Task: estimate the r²SCAN+rVV10 result for C10H10CuN2O6P2 (space group P-1).
Answer: volume per atom 10 Å3/atom

Q: What does DFT-r2SCAN give for Mn2TaGe (space group I4/mmm)?
A: The mean Bader basin volume V_Bader of Mn is 12.9 Å^3, the mean Bader basin volume V_Bader of Ta is 16.2 Å^3 and the mean Bader basin volume V_Bader of Ge is 17.8 Å^3.

Q: What does DFT-r2SCAN give for Cu2AgAl2 (space group P4/mbm)?
A: The electronic density of states at the Fermi level N(EF) is 0.22 per eV per atom.

Q: What does DFT-r2SCAN give for NbWAl6 (space group P4/mmm)?
A: The worst-axis ρ0λ is 25.9 ×10⁻¹⁶ Ω m².